Calculated properties

Crystal	Symmetry	System	Method	Result
hexagonal molybdenum monocarbide (MoC)	P6₃/mmc	in the unit cell of MoN	DFT-LDA	electronic density of states near the Fermi level (within about 0.2 eV) 0.343 states/eV per atom; average band velocity magnitude at E_F 4.405 10⁵ m/s
trigonal TaSiC₂	P3m1	-	GGA-PBE	electronic density of states near the Fermi level (within about 0.2 eV) 0.211 states/eV per atom